At the r2SCAN meta-GGA level, a (100)-oriented monoclinic Ba$_3$Ga$_3$N$_5$ surface in C2/c shows an ionization potential of 2.04 eV.